Formula & Space group & Functional & Result \\
\hline
Cs4TaS4Cl & Pmc21 & DFT (r2SCAN) & formation enthalpy -1.62 eV per atom \\
CoLiNaS$_{2}$ & P3m1 & r²SCAN+rVV10 & volume per atom 17.3 A^3/atom \\
Au$_{2}$MgO$_{4}$ & I4$_{1}$/a & hybrid DFT (HSE06) & calculated smallest valence-to-conduction band separation at the same k-point 2.96 eV \\
As$_{2}$CrO$_{7}$ & P2$_{1}$ & r²SCANh & highest magnetic moment on any atom 1.68 μB; μ$_{0M}$ 0.17 T; ferromagnetic stabilization energy relative to the lowest competing magnetic order 1 meV per magnetic atom \\